{"formula": "monoclinic In₃P₂Sb", "sg": "No. 4", "case": "Ge-for-Sb substitution, 1 out of 4", "xc": "SevenNet-0 (machine-learned potential)", "substitution energy E_sub [eV]": 0.3}
{"formula": "(100) orthorhombic Ti₃C surface", "sg": "No. 71", "case": "9.1 Å slab", "xc": "HISS", "vacuum work function [eV]": 3.0}
{"formula": "monoclinic ScY₄Se₇", "sg": "No. 8", "xc": "HSE06", "average DOS within approximately ±0.4 eV of the Fermi level [states/eV per atom]": 0.143}
{"formula": "triclinic AlIn₂BSb₄", "sg": "No. 1", "xc": "HSE06", "average DOS within approximately ±0.4 eV of the Fermi level [states/eV per atom]": 0.038}
{"formula": "LiRuO3", "sg": "R3c", "xc": "MACE-MPA-0 (machine-learned potential)", "cell volume per atom [Å^3/atom]": 10}
{"formula": "triclinic silver arsenate (Ag₃AsO₄)", "sg": "No. 2", "case": "neutral Ag self-interstitial, vs. pure elements, 32 atoms/cell", "xc": "HSE06", "remark": "doubtful: it includes the strain energy of another functional's geometry", "defect formation energy [eV]": 1.7}
{"formula": "Yb2O2Se", "sg": "P-3m1", "xc": "HSE06", "strong-absorption onset (α = 10 μm⁻¹) [eV]": 5.066, "reflectance R at λ = 589 nm [%]": 14.75, "n at 589 nm": 2.247, "extinction coefficient at 589 nm": 0.000, "n at 193 nm": 2.829, "extinction coefficient at 193 nm": 0.762}
{"formula": "hexagonal SnAl₅Ba₅", "sg": "No. 187", "case": "Hg-for-Al substitution (4-fold site), 1 out of 20", "xc": "r2SCAN+D3(BJ)-ATM", "substitution energy E_sub [eV]": -0.2}
{"formula": "monoclinic Sc₅YS₆", "sg": "No. 12", "xc": "r²SCAN", "cell volume per atom [Å^3/atom]": 18}
{"formula": "(11-20) rhombohedral barium cerate surface", "case": "6.2 Å slab", "xc": "GGA-PBEsol", "electron affinity (EA) [eV]": 2.7}
{"formula": "hexagonal MoZr₂B₆", "sg": "No. 191", "case": "Ti-for-Zr substitution, 1 out of 12", "xc": "GGA-PBEsol", "substitution energy E_sub [eV]": 0.0}
{"formula": "Co2MgSi", "sg": "Immm", "xc": "SevenNet-l3i5 (machine-learned potential)", "isotropic shear modulus μ (Hill approximation) [GPa]": 13.30, "VRH Young's modulus [GPa]": 38.88, "Poisson's ratio ν_H in the Hill approximation": 0.461, "longitudinal sound velocity v_l (polycrystalline) [km/s]": 5.505, "shear sound speed (polycrystalline) [km/s]": 1.481, "Debye temperature derived from elastic moduli [K]": 221.9}